Computed values

Formula  Case  Functional  Remark  Result
aqueous cleavage of the Ti-N bond of Ti(OOH)(OH)2-NHTi(OH)3 (a cluster model of titanium nitride in peroxide) by H2O2 (keeping its O-O bond)  microsolvated by 3 additional H2O, etchant at 1 M, associative route (new group binds the metal first), not the lowest identified  ωB97M-V/C-PCM//B3LYP-D4  this method missed its lab check; the metal has fewer neighbors than in many solids, so may react far more easily than its film; the metal may hold too few waters; ωB97M-V's barriers on metals are below measured ones; forms with a further bridge, which can be much lower, were left out  Gibbs energy barrier at 25 °C (largest rise from the reactants or any minimum reached first) 63.4 kJ/mol
Sn on the Al site at the 180° domain boundary on the (11$\bar{2}$0) plane in wurtzite AlN  armchair IDB, charge state q = +1, defect coverage of 1 per 107 Å² of domain wall  r2SCAN+rVV10  not checked against measurements; uncorrected for its images' field, which can attract the wall  binding energy to the wall (positive if they attract) -0.001 eV; size of its energy difference between the two domains 0.000 eV
reaction Cu(dmap)2* → Cu(CH3N(CH3)CH2CH(CH2)O)(dmap)* + H* on Al-terminated θ-CuAl2(001) precovered with 21.9 Cu per nm²  1.83 nm² cell, dmap: 1-dimethylamino-2-propoxide  optB88-vdW//rev-vdW-DF2  the same calculation in rev-vdW-DF2 missed its lab check on clean surfaces' barriers; the layer has a lower arrangement that the search missed; the barrier may be far too high, as the path may not begin at the reactant's lowest pose; the surface itself rearranges; the layer rearranges into a lower form than its reference; the layer is metastable; it binds differently on the clean surface  energy of the transition state less that on the clean surface, both relative to the gas 0.78 eV
pristine NiAl(110)  surface Al atom (bonded to 6 Ni and 4 Al, and to C of the adsorbate; level with the adsorbate-free surface's top heavy atom) beside reacted GaMe3 (split into C2H6Ga (on Ni) and CH3 (on Al and Ni)), areal coverage of 1.08 per square nanometer  r2SCAN ΔSCF on r2SCAN+rVV10 geometries  its lab check passed, but had no case like this; other products may be lower  core-level Al 2p3/2 binding-energy shift (relative to the substrate's own line) 0.25 eV; initial-state part of the Al 2p3/2 shift (relative to the substrate's own line) 0.33 eV; final-state (screening) part of the Al 2p3/2 shift (relative to the substrate's own line) -0.08 eV